formula  symmetry  case  functional  remark  result
OH-terminated amorphous Al<sub>2</sub>O<sub>3</sub> (7.2 OH nm⁻²)  -  reaction O-H* + Ru(EtCp)2 → O-Ru(EtCp)* + EtCpH (Ru(EtCp)2 = bis(ethylcyclopentadienyl)ruthenium) at a full inhibitor layer of acetylacetone (enol) (bound by Hacac + OH* → C5H7O2* + H2O; 3.6 per nm²), less one molecule per cell,, 1.11 nm² supercell  r2SCAN+rVV10  not checked against measurements; one patch of a glass that a learned potential made; the slab has a lower form  energy change of reaction from isolated reactants to adsorbed products 1.79 eV
CO overlayer on tetragonal MoSi<sub>2</sub>(112) with Si termination  -  surface cell area 1.24 nm²  rev-vdW-DF2  the surface itself rearranges  work function of the adsorbate-covered surface at 6.5 per nm² 5.27 eV; Δq<sub>Bader</sub> per adsorbate (mean, negative for electron gain) at 6.5 nm⁻² -0.73 e; work function of the adsorbate-covered surface at 8.1 per nm² 5.34 eV; Δq<sub>Bader</sub> per adsorbate (mean, negative for electron gain) at 8.1 nm⁻² -0.72 e; work function of the adsorbate-covered surface at 9.7 per nm² 6.00 eV; Δq<sub>Bader</sub> per adsorbate (mean, negative for electron gain) at 9.7 nm⁻² -0.74 e
polar Pca2₁ ZrO<sub>2</sub> containing Sr on 3.12% of cation sites together with compensating O-site vacancies on 1.56% of O sites  -  film constrained in plane to the (001) net of the polar phase, biaxially strained by -2%, own lowest-energy orientation, alloy modeled by one Zr<sub>31</sub>SrO<sub>63</sub> SQS  HSE06 on r2SCAN+rVV10 geometries  not checked against measurements  energy relative to the polar orthorhombic Pca2_1 film -21.0 meV per formula unit
amorphous phase of In-Ga-Zn-O with 5:1:6 cation stoichiometry  -  O atom (bonded to 3 In and 1 Ga; 2.81 Å from the defect) at an O vacancy holding two H (charge 0; as two H on metals; the missing O was bonded to 1 In and 3 Zn; nearest metals Zn at 1.9 Å, Zn at 1.9 Å, In at 2.1 Å, Zn at 2.2 Å and In at 3.6 Å)  DFT (r2SCAN)  such values missed their lab check; a learned potential made the glass; the sign means little, as η is near 1  ¹⁷O NMR quadrupolar coupling parameter C_Q 3.03 MHz; asymmetry η<sub>Q</sub> of the quadrupole coupling tensor 0.94
SiN* → N* + Si* on Ni/Si-terminated NiSi(111)  -  -  r2SCAN+rVV10//rev-vdW-DF2  not checked against measurements  ΔE<sub>rxn</sub> (species adsorbed separately) -0.36 eV
amorphous SiO<sub>2</sub> capped with amorphous HfO<sub>2</sub>  -  Hf atom (bonded to 5 O at 1.94 to 2.19 Å and 1 F at 2.33 Å; bonded to the added F; 1.4 Å into the amorphous HfO2 from the interface) at an O vacancy with added F (charge +1; 0.1 Å into the amorphous HfO2 from the interface) in a stack  hybrid DFT (HSE06)  one small model of the interface  ground-state intrinsic atomic orbital charge q<sub>IAO</sub> of Hf 1.56 e
amorphous Ga-Zn oxide (Ga:Zn = 1:2)  -  O atom (bonded to 1 Ga and 3 Zn; 3.66 Å from the defect) at an O vacancy holding two H (charge 0; as two H on metals; the missing O was bonded to 2 Ga and 1 Zn; nearest metals Ga at 1.8 Å, Zn at 2.0 Å, Zn at 2.5 Å, Zn at 2.6 Å and Zn at 3.5 Å)  LAK on r2SCAN geometries  such values missed their lab check; a learned potential made the glass; includes a lasting rearrangement of the glass; the sign means little, as η is near 1  ¹⁷O NMR quadrupolar coupling parameter C_Q -2.86 MHz
amorphous InGaZnO4 (cooled at 270 K/ps)  -  In atom (bonded to 5 O; 2.69 Å from the defect) at interstitial H (charge +1; as a hydroxyl; nearest metals Zn at 2.2 Å, Ga at 2.4 Å, Zn at 2.6 Å, Zn at 2.7 Å and In at 2.7 Å)  DFT (r2SCAN)  not checked against measurements; a learned potential made the glass; without the cell's charged background, about 0.2 eV higher per unit of positive charge; with the core hole its sign may differ  ΔE<sub>B</sub>(In 1s, initial state) with respect to the pristine-film In average 0.49 eV; initial-state In 1s core-level binding energy shift relative to the same atom in the defect-free structure 0.43 eV
gaseous CF2Br⁻  -  singlet, anion of: bromodifluoromethyl radical  ωB97X-D3(BJ)  -  E<sub>ZPE</sub> 0.208 eV
reaction Pt(MeCp)(CH3)3(g) + 1/3 Si3H8(g) → PtSi(s) + cyclo[C(CH2)CHCHCHCH](g) + 3/2 C2H4(g) + 10/3 H2(g)  -  -  ωB97M(2) with measured sublimation enthalpies and rev-vdW-DF2's formation energy of the solid  the same calculation in ωB97M-V missed its lab check  reaction enthalpy ΔH at T = 298 K -0.18 eV
gaseous Rh(O2CH)⁺  -  doublet, cation of: (formato)rhodium  PBE0-D3(BJ)//ωB97X-D3(BJ)  -  ΔE<sub>el</sub>(doublet → quartet) 0.21 eV
CsCl-type RuAl(110) / MnP-type NiSi(010) junction  -  written bottom/top, 9:4 surface unit cells matched, mismatch strain up to 2%, each crystal twisted by 9° from the previous one (close-packed rows)  PBEsol + Landauer transport  the same calculation in r2SCAN missed its lab check on sharp joins of pure metals; an idealized interface; a lower structure may exist  resistance–area product (RA) 2.14 fΩ m²; mean electron reflection coefficient for incidence from the bottom RuAl layer 78.2 %; mean interface reflection probability for electrons from the upper NiSi 47.8 %; Landauer conductance divided by cross-sectional area 0.2941 ×10¹⁵ S/m²
SrCu<sub>2</sub>Ga  R-3m, no. 166  single-crystalline, (10-11) top surface, I ∥ [-12-10], specularity parameter p = 0 at all surfaces  r2SCAN + a Boltzmann size-effect model  not checked against measurements; its bulk resistivity comes from a calculation that missed its lab check  film resistivity ρ at t = 5 nm, T = 295 K 20.6 μΩ·cm; film resistivity ρ at t = 10 nm, T = 295 K 15.3 μΩ·cm; film resistivity ρ at t = 20 nm, T = 295 K 12.5 μΩ·cm
tetragonal (P42/nmc) Hf0.5Zr0.5O2 with Sn on 18.8% of the cation sites  -  stress-free, one quasi-random Hf13Zr13Sn6O64 cell  HSE06 on r2SCAN+rVV10 geometries  not checked against measurements  calculated energy band gap (counting any defect levels) 5.5 eV
adsorbate-free Ru(0001)  -  surface Ru atom (bonded to H and 9 Ru, and to C and Si of the adsorbate; 0.1 Å above the adsorbate-free surface's top heavy atom; one of 2 alike) beside reacted SiHMe3 (split into C3H9Si (on Ru) and H (on Ru)), 0.99 nm⁻² coverage  r2SCAN ΔSCF on r2SCAN+rVV10 geometries  its lab check passed, but had no case like this; other products may be lower  Ru 3d5/2 core-level binding energy relative to E<sub>F</sub> (calibrated against one experimental peak) 279.74 eV; Ru 3d5/2 binding energy shift relative to the substrate peak -0.26 eV; Ru 3d5/2 core-level shift excluding final-state screening, relative to the same line of the substrate -0.21 eV; core-hole screening contribution to the Ru 3d5/2 BE shift relative to the substrate signal -0.05 eV
lanthanum-doped wurtzite AlN (33.3% of cation sites)  -  (0001) film, ε<sub>xx</sub> = ε<sub>yy</sub> = -1%, single SQS cell (Al<sub>32</sub>La<sub>16</sub>N<sub>48</sub>), single ferroelectric domain  DFT (LDA)  the same calculation in r2SCAN+rVV10 missed its lab check  substrate-clamped piezoelectric constant d<sub>33</sub>,f in the out-of-plane direction 4.80 pm/V
titanium-doped ZrO<sub>2</sub> in the polar Pca2_1 phase, Ti on 6.25% of cation sites  -  biaxially strained (-3%) (111) film, single Zr<sub>30</sub>Ti<sub>2</sub>O<sub>64</sub> SQS, coherent polarization reversal through the tetragonal structure  r2SCAN+rVV10  not checked against measurements  polarization reversal barrier 23.7 meV per formula unit; E<sub>reversed</sub> − E<sub>initial</sub> (dopants fixed in place) -4.1 meV per formula unit; spontaneous polarisation along c, taken as half the switched charge 59.4 μC cm⁻²; spontaneous polarisation normal to the film surface, P<sub>s</sub>,⊥ 35.8 μC cm⁻²
wurtzite AlN with Y on 16.7% of the cation sites  -  (0001) film at -2% biaxial strain, one quasi-random Al40Y8N48 cell, uniform polarization reversal through the layered hexagonal structure  DFT (r2SCAN)  -  spontaneous polarisation along c, taken as half the switched charge 130.7 μC cm⁻²
clean TiN(100) surface  -  Mo(C6H6)2 adsorbed on a full inhibitor layer of bis(dimethylamino)dimethylsilane (bound by SiMe2(NMe2)2 → SiC4H12N* + C2H6N*; 1.1 per nm²), 1.78 nm² supercell  transition-state theory on r2SCAN+rVV10  not checked against measurements; a structure isn't fully relaxed; its electronic state is in doubt; with estimated vibrations  Arrhenius activation energy E<sub>a</sub>,des for desorption of the intact molecule, T = 250 °C 0.59 eV; base-10 logarithm of the Arrhenius A factor for non-dissociative desorption in s⁻¹ at 250 °C 16.4; log10 of the rate constant for non-dissociative desorption in s⁻¹ at 150 °C 9.4; log10 of the rate constant for non-dissociative desorption in s⁻¹ at 250 °C 10.7; log10 of the rate constant for non-dissociative desorption in s⁻¹ at 350 °C 11.6
neutral Kr atom interacting with a neutral Lu atom in vacuum  -  lowest-energy state found, zero impact parameter, as a function of c.m. collision energy  scalar-relativistic ωB97M-V  not checked against measurements  apsis of the collision at 1000 eV 0.679 angstrom; apsis of the collision at 3000 eV 0.501 angstrom
SiH<sub>3</sub>SiH<sub>2</sub>* on Si-terminated CoSi<sub>2</sub>(111) precovered by CH<sub>2</sub>CHCH<sub>2</sub>* at 6.3 nm⁻²  -  surface cell area 1.12 nm²  rev-vdW-DF2  this method missed its lab check on clean surfaces; the surface itself rearranges; the layer rearranges into a higher form than its reference, and a lower one may exist; a bond is so stretched that an adsorbate may be little more than its pieces; the search may have missed a lower arrangement of the layer  ΔE<sub>ads</sub> relative to the clean surface (positive = weaker adsorption) 2.07 eV
the gas-phase dissociative electron attachment e⁻ + Te(NMe2)(OH) → Te(NMe2)⁻ + OH  -  -  r2SCAN-D4//ωB97X-D3(BJ)  not checked against measurements  thermodynamic energy threshold E<sub>thr</sub> at 0 K 1.07 eV
bare W(110)  -  isopropoxodimethylaluminium adsorbed on a full inhibitor layer of bis(dimethylamino)dimethylsilane (bound by SiMe2(NMe2)2 → SiC4H12N* + C2H6N*; 1.3 per nm²), less one molecule per cell,, 1.48 nm² cell  optB88-vdW//r2SCAN+rVV10  not checked against measurements  energy of molecular adsorption, with negative values meaning bound -2.40 eV
c-Si  -  aluminum–vacancy pair, total spin moment of 0 μB in the +1 charge state and 1 μB in the 0 charge state  hybrid DFT (HSE06)  such energies were too low in their lab check  vertical emission energy for recombination of a conduction band electron with the defect in charge state +1 0.79 eV; vertical absorption energy for exciting an electron from the defect at charge 0 to the conduction band 1.01 eV; E<sub>em</sub> for hole capture at q = 0 (vertical, if radiative) 0.13 eV; vertical excitation energy from the VBM to the defect level, initial charge state +1 0.35 eV